According to r²SCAN ΔSCF, an O atom (neighbours Ga at 1.85 Å (which has 4 O), Zn at 1.94 Å (4 O), In at 2.15 Å (4 O); 2.47 Å from the defect) at an O vacancy (charge +2; the missing O was bonded to 1 In, 1 Ga and 1 Zn; nearest metals In at 2.3 Å, Zn at 2.4 Å, Ga at 2.8 Å, In at 3.1 Å and Ga at 3.4 Å) in InGaZnO4 (amorphous, low density, 5.24 g/cm³) (remark: not checked against measurements; a learned potential made the glass; without the cell's charged background, about 0.2 eV higher per unit of positive charge) has a ΔBE(O 1s) relative to the O mean in the defect-free film of 0.88 eV. According to PBEsol ΔSCF on r²SCAN geometries, F on O's site next to a vacancy of Si in α-quartz SiO2 [P3221] (charge -3, atom: Si with 1 F at 1.58 Å and 3 O at 1.61 to 1.63 Å, 1.6 Å from the defect) (remark: such values missed their lab check; an unsure alignment; the frozen core may make Si's shifts 10 to 20% too large) has a Si 2p core-level shift (CLS) referenced to the ideal bulk crystal of -1.43 eV. According to r2SCAN, an O atom (bonded to 2 In and 1 Ga; 3.85 Å from the defect) at an O vacancy (charge 0; the missing O was bonded to 1 In, 1 Ga and 2 Zn; nearest metals Ga at 1.7 Å, Zn at 1.9 Å, Zn at 2.0 Å, In at 2.9 Å and Ga at 3.2 Å) in a-In–Ga–Zn–O with cation ratio In:Ga:Zn = 4:2:3 (remark: such values missed their lab check; a learned potential made the glass) has a C_Q (e²qQ/h) of ¹⁷O of 6.49 MHz and an EFG asymmetry parameter η of 0.18. At the ωB97X-D3(BJ) level, an intermediate of the gas-phase ligand exchange Ir(MeCp)(chd) + AlCl3 → Ir(chd)Cl + Al(MeCp)Cl2 (singlet, with both the old and the new bonds; chd: 1,3-cyclohexadiene) shows a r(Al–C) for the bond made in the reaction of 1.99 Å and a Mayer bond index of the Al-C bond that the reaction creates of 1.04. At the PW6B95-D3(BJ)//ωB97X-D3(BJ) level, the bimolecular gas-phase addition step SiH4 + WO2Cl2 → WH(O)(SiH3O)Cl2 (remark: not checked against measurements) shows a heat of reaction ΔH at 298 K of -52.7 kJ mol⁻¹. At the DD-RSH-CAM level, an Au atom occupying a Ge lattice site in zinc-blende GeSi (remark: unreliable, as a larger cell changes the relaxation energy greatly) shows an average vibrational quantum for electron capture by a centre of charge 0 of 32 meV. At the RPBE at r²SCAN's lattice level, a defect pair of an O antisite on the N site and a N antisite on the O site in sinoite (disilicon dinitride oxide) (charge 0, C1 symmetry, local vibrational mode: the highest of 2, an asymmetric Si-N-Si stretch) (remark: its lab check passed, but had no case like this) shows a ν_harm of 1304 1/cm. At the HSE06 level, a Rh substitutional in silicon-I (charge 0, spin 1/2, about C3v symmetry, nucleus: Si with 4 Si at 2.35 to 2.36 Å, 6.06 Å from the atom with the most spin, mean of 3 alike) (remark: sensitive to the k-mesh; the isotropic part lacks core polarization) shows an isotropic hyperfine constant a(²⁹Si) of -34.1 MHz and a ²⁹Si anisotropic HFCC A_aniso (A∥ = A_iso + 2A_aniso) of -5.01 MHz.